Simulation summary

| formula | case | method | remark | result |
|---|---|---|---|---|
| amorphous HfO2 with 6.7 OH/nm² | reaction [C4H9S]* + HfCpCl3 → Cl* + [C4H9S]Hf(C5H5)Cl2 (HfCpCl3 = trichloro(cyclopentadienyl)hafnium) at a full inhibitor layer of butanethiol (bound by BuSH + OH* → C4H9S* + H2O; 3.3 per nm²), less one molecule per cell,, surface cell area 1.19 nm² | r2SCAN+rVV10 | not checked against measurements; an unconfirmed saddle; one patch of a glass that a learned potential made | ETS relative to the separated reactants -0.34 eV; activation barrier from the adsorbed state 1.15 eV |
| clean W(110) surface | reaction MoCl5 → MoCl4* + Cl* at a full inhibitor layer of acetone (bound by acetone → C3H5O* + ½ H2; 4.7 per nm²), surface cell area 1.48 nm² | r2SCAN+rVV10 | not checked against measurements; an unconfirmed saddle; the inhibitors move aside, over an unknown barrier | ETS relative to the separated reactants -1.41 eV; change in transition-state energy on inhibition, inhibited minus uninhibited, most favourable site on each surface 5.35 eV |
| wurtzite ZnO(0001) surface hydroxylated with 5.6 OH/nm² at bridging sites | reaction O-H* + Ru(EtCp)2 → O-Ru(EtCp)* + EtCpH (Ru(EtCp)2 = bis(ethylcyclopentadienyl)ruthenium) at a full inhibitor layer of (dimethylamino)trimethylsilane (bound by SiMe3(NMe2) + H* → SiC3H9* + C2H7N; 2.8 per nm²), surface cell area 1.44 nm² | rev-vdW-DF2//r2SCAN+rVV10 | not checked against measurements; from a constrained structure, not a true saddle; the polar slab has an unscreened field | ETS relative to the separated reactants 4.61 eV; activation barrier from the adsorbed state 5.07 eV; change in transition-state energy on inhibition, inhibited minus uninhibited, most favourable site on each surface 3.60 eV |
| bare Rh(111) | reaction Ru(EtCp)2 → C14H17Ru* + H* (by C-H scission; Ru(EtCp)2 = bis(ethylcyclopentadienyl)ruthenium) at a full inhibitor layer of (dimethylamino)trimethylsilane (bound by SiMe3(NMe2) → SiC5H14N* + ½ H2; 2.0 per nm²), 0.99 nm² cell | rev-vdW-DF2//r2SCAN+rVV10 | not checked against measurements; its electronic state is in doubt; r2SCAN+rVV10's magnetism here may be an artefact | ETS relative to the separated reactants 0.10 eV; change in transition-state energy on inhibition, inhibited minus uninhibited, most favourable site on each surface 1.53 eV; reaction energy before product desorption, relative to the separated reactants -0.56 eV |
| (2×2)-O/Ru(0001) with 1/4 ML of O at hcp sites | reaction [C6H6N]* + MoO2Cl2 → Cl* + [C6H6N]MoO2Cl* at a full inhibitor layer of aniline (bound by aniline → C6H6N* + ½ H2; 4.0 per nm²), surface cell area 1.76 nm² | r2SCAN+rVV10 | not checked against measurements; from a constrained structure, not a true saddle | ETS relative to the separated reactants 0.64 eV; activation barrier from the adsorbed state 1.36 eV |
| Mo(110) surface covered by half a monolayer of oxygen on triply coordinated sites in a (2×1) pattern | reaction MoF6 → MoF5* + F*, surface cell area 1.12 nm² | rev-vdW-DF2//r2SCAN+rVV10 | r2SCAN+rVV10 missed its lab check on barriers; from a constrained structure, not a true saddle; its electronic state is in doubt | ETS relative to the separated reactants -1.00 eV |
| TiN (100), bare | reaction Ru(EtCp)2 → C14H17Ru* + H* (by C-H scission, on the surface's metal atoms; Ru(EtCp)2 = bis(ethylcyclopentadienyl)ruthenium) at a full inhibitor layer of CF3C2H4SH (bound by CF3C2H4SH → C3H4SF3* + ½ H2; 5.6 per nm²), surface cell area 1.78 nm² | rev-vdW-DF2//r2SCAN+rVV10 | not checked against measurements; from a constrained structure, not a true saddle | ETS relative to the separated reactants 6.39 eV; activation barrier from the adsorbed state 7.02 eV; change in transition-state energy on inhibition, inhibited minus uninhibited, most favourable site on each surface 5.90 eV |
| bare NiSi(010), in the setting Pnma, whose b is the shortest axis | reaction Ru(tmm)(CO)3 → Ru(tmm)(CO)2* + CO* (Ru(tmm)(CO)3 = tricarbonyl(trimethylenemethane)ruthenium) at a full inhibitor layer of butanethiol (bound by BuSH → C4H9S* + H*; 4.4 per nm²), less one molecule per cell,, 1.13 nm² cell | rev-vdW-DF2//r2SCAN+rVV10 | not checked against measurements; the reference layer relaxed to a lower form; the slab has a lower form | ETS relative to the separated reactants 2.20 eV; activation barrier from the adsorbed state 2.40 eV; change in transition-state energy on inhibition, inhibited minus uninhibited, most favourable site on each surface 3.35 eV; reaction energy before product desorption, relative to the separated reactants 0.71 eV |